Simulation summary

compound	case	functional	remark	result
C6H6 adlayer on the Si-terminated (10-11) surface of hexagonal MoSi2	A = 1.07 nm²	RPBE//rev-vdW-DF2	not checked against measurements	adsorption energy per adsorbate averaged over the adlayer, 1.9 per square nanometre, negative if bound 1.19 eV
an adlayer of C6H6 on Ru(10-15)	1.35 nm² cell	RPBE//rev-vdW-DF2	not checked against measurements	adsorption energy per adsorbate averaged over the adlayer, 0.7 per square nanometre, negative if bound -0.94 eV; adsorption energy per adsorbate averaged over the adlayer, 1.5 per square nanometre, negative if bound -0.85 eV; adsorption energy per adsorbate averaged over the adlayer, 2.2 per square nanometre, negative if bound -0.47 eV; adsorption energy per adsorbate averaged over the adlayer, 3.0 per square nanometre, negative if bound -0.23 eV
an adlayer of PF3 on Mo/N-terminated β-Mo2N(001)	1.08 nm² cell	r2SCAN+rVV10//rev-vdW-DF2	not checked against measurements; a forced packing, past saturation	adsorption energy per adsorbate averaged over the adlayer, 6.5 per square nanometre, negative if bound -1.32 eV
AlCl* on Mo(110)	A = 1.12 nm²	RPBE//rev-vdW-DF2	not checked against measurements	adsorption energy per adsorbate averaged over the adlayer, 13.4 per square nanometre, negative if bound -1.45 eV